r²SCAN run on Sr2AgZn3Sn4 (space group P-4m2) finished: computed energy gap = 0.00 eV
r²SCAN run on V3RuRh4 (space group Amm2) finished: computed energy gap = 0.00 eV
HSE run on CaCeN2 (space group R-3m) finished: computed energy gap = 2.47 eV
HSE run on Na4GeO3 (space group Cc) finished: computed energy gap = 2.76 eV
HSE run on Sr2CdP2 (space group Cmc21) finished: computed energy gap = 1.66 eV
HSE run on PdBiSb (space group F-43m) finished: computed energy gap = 0.00 eV
HSE run on Y2SnTe4 (space group C2/m) finished: computed energy gap = 0.87 eV
HSE run on EuAt2·2H2O (space group C2/c) finished: computed energy gap = 2.84 eV
r²SCAN run on Hf3Pd2Zn4 (space group C2/m) finished: computed energy gap = 0.00 eV
r²SCAN run on La5Ni6Ga11 (space group Cmmm) finished: computed energy gap = 0.00 eV
HSE run on RbErS2 (space group R-3m) (remark: 4f levels left out) finished: computed energy gap = 3.22 eV
HSE run on C9H8O4 (space group P-1) finished: computed energy gap = 4.68 eV